Computed values

At the rVV10 level, neutral interstitial Br in cubic Sr3AsBr3 (Pm-3m, cubic) (supercell of 28 atoms) shows a computed largest gap near E$_{F}$ of 1.717 eV and a computed ε(lowest unoccupied) − ε(highest occupied) of 0.000 eV.
According to PBE+D3(BJ), a two-dimensional structure of monoclinic In6TeSSe4 (Cm, monoclinic) (1-layer) has an electron effective mass of 0.19 m_e.
At the PBEsol level, the (001) surface of YNbO4 (P2/c) (5.3 Å film) shows a surface energy γ of 0.94 J/m2.
At the LDA level, $\mathrm{Sb_{S}}$ (site 1 of 3) in ZnS (R3m, #160) (1 in 12) shows a ΔE$_{sub}$ of 3.26 eV.
At the SevenNet-l3i5 (machine-learned potential) level, TiCoNi$_{2}$Al$_{2}$ (Amm2, #38) (remark: doubtful: it relaxed to a cell whose proportions differ from the given one's by over 8%) shows a heat of formation of -0.61 eV/atom.
According to r2SCAN+rVV10, HfPtTe4 (C2/m) has a DOS near E$_{F}$ (about ±0.4 eV) of 0.364 states/eV per atom.
At the optB86b-vdW level, In substituting for Mg (site 2 of 3) in MgSnO2 (Pm) (1 in 6) (remark: doubtful: it includes the strain energy of another functional's geometry) shows a ΔE$_{sub}$ of 3.67 eV.
At the revPBE level, $\mathrm{F_{O}}$ (site 4 of 6) in Mg$_{3}$CdZn$_{2}$O$_{6}$ (P3m1, #156) (1 in 18) shows a computed largest gap near E$_{F}$ of 0.410 eV and a computed ε(lowest unoccupied) − ε(highest occupied) of 0.000 eV.
According to PBEsol, the (11-20) surface of ZrNb3C2N2 (P3m1) (6.1 Å film) has a DOS near E$_{F}$ (about ±0.2 eV) of 0.529 states/eV per atom.
According to LDA, $\mathrm{Mo_{S}}^{0}$ (next to 2 Mo and 1 W) in TaWMo$_{2}$S$_{8}$ (Pmm2, #25) (24-atom cell, from the pure elements) (remark: doubtful: it includes the strain energy of another functional's geometry) has a ΔE$_{f}$ of 4.42 eV.
According to MACE-MPA-0 (machine-learned potential), the (010) surface of beta-TaNO (10.1 Å film) has a surface energy γ of 2.50 J/m2.
At the PBEsol level, $\mathrm{Ag_{Ca}}$ in Ca$_{2}$ZnP$_{2}$ (I4/mmm, #139) (1 in 10) shows an a-axis lattice constant of 4.058 angstrom, a cell parameter along the c axis of 14.85 angstrom, an average of the 5 shortest interatomic distances from the doping site of 2.738 angstrom and a ΔV/V (per-atom volumes) of -2.579 %.